| Compound | Case | Method | Remark | Result |
|---|---|---|---|---|
| hydroxylated α-Al2O3(0001) termination with 15.3 μ-OH/nm² | C atom (in C2H5Ga; bonded to 3 H and C) of the adsorbed product of the step O-H* + O-GaEt2* → (O)2GaEt* + C2H6 (earlier: GaEt3 binds at O-H and loses Et as C2H6), coverage = 0.73/nm2 | PBEsol ΔSCF on r²SCAN+rVV10 geometries | its lab check passed, but had no case like this; the product may have lower forms | E_B(C 1s) (adsorbate-free surface E_vac = 0, calibrated to one experimental line) 289.46 eV |
| bare MgO (100) substrate | C atom (in a molecule with no bond to the surface; bonded to 3 H and Si; one of 6 alike) of intact adsorbed SiMe3(NHSiMe3), coverage = 0.71/nm2 | r²SCAN ΔSCF on r²SCAN+rVV10 geometries | its lab check passed, but had no case like this | E_B(C 1s) (adsorbate-free surface E_vac = 0, calibrated to one experimental line) 288.83 eV |
| Si(100)(2×1) with 0.5 ML NH2 and 0.5 ML H paired on each dimer, with NH2 confined to one side of the row | C atom (bonded to 3 H and Al; one of 3 alike) of intact adsorbed AlMe3, coverage = 0.85/nm2 | HSE06 ΔSCF on r²SCAN+rVV10 geometries | its lab check passed, but had no case like this | E_B(C 1s) (adsorbate-free surface E_vac = 0, calibrated to one experimental line) 287.10 eV |
| uncovered (110) face of molybdenum | C atom (bonded to 3 H and F) of intact adsorbed CH3F, coverage = 0.89/nm2 | r²SCAN ΔSCF on r²SCAN+rVV10 geometries | its lab check passed, but had no case like this | binding energy of the C 1s photoemission line (zero at the Fermi level, calibrated using one measured line) 287.09 eV |
| uncovered (111) face of platinum | C atom (in C12H9Co2O6; bonded to 2 C, and to 2 Pt of the surface) of reacted dicobalt hexacarbonyl tert-butylacetylene (split into C12H9Co2O6 (on Pt) and H (on Pt)), coverage = 0.94/nm2 | PBEsol ΔSCF on r²SCAN+rVV10 geometries | its lab check passed, but had no case like this; other products may be lower | binding energy of the C 1s photoemission line (zero at the Fermi level, calibrated using one measured line) 284.12 eV |
| uncovered (0001) face of ruthenium | C atom (bonded to O and Co; one of 2 alike) of intact adsorbed dicobalt hexacarbonyl tert-butylacetylene, coverage = 0.63/nm2 | r²SCAN ΔSCF on r²SCAN+rVV10 geometries | its lab check passed, but had no case like this; partly dissociated, with a bond stretched by over 18% | binding energy of the C 1s photoemission line (zero at the Fermi level, calibrated using one measured line) 285.90 eV |
| bare TiN (100) substrate | C atom (in CO; bonded to O, and to Ti of the surface) of the adsorbed product of the step CoCp(CO)2 → Co(C5H5)(CO)* + CO*, coverage = 0.86/nm2 | PBEsol ΔSCF on r²SCAN+rVV10 geometries | its lab check passed, but had no case like this; the product may have lower forms | binding energy of the C 1s photoemission line (zero at the Fermi level, calibrated using one measured line) 285.97 eV |
| (101)-oriented α-cristobalite SiO2 with surface concentrations of 2.4 × 10¹⁴ OSi(CH3)3/cm² and 2.4 × 10¹⁴ OH/cm² | C atom (in a molecule with no bond to the surface; bonded to N and 2 C; C-N 1.35 Å, C-C 1.40 to 1.41 Å) of intact adsorbed benzotriazole, coverage = 0.61/nm2 | HSE06 ΔSCF on r²SCAN+rVV10 geometries | its lab check passed, but had no case like this; one of several forms of this termination | E_B(C 1s) (adsorbate-free surface E_vac = 0, calibrated to one experimental line) 291.06 eV |